Computed values

HfZrO4 (Pc), Sc on Hf's site next to a vacancy of O, polar orthorhombic phase, Hf and Zr in alternate (001) planes, charge -1, on the O site with 2 Hf at 2.13 to 2.25 Å and 2 Zr at 2.13 to 2.26 Å, atom: Hf with 6 O at 2.05 to 2.19 Å, 2.1 Å from the defect by PBEsol ΔSCF on r²SCAN geometries (remark: such values missed their lab check, which had only other elements; the frozen core may make Hf's shifts 10 to 20% too large) → ΔBE(Hf 4f) vs. defect-free bulk -0.85 eV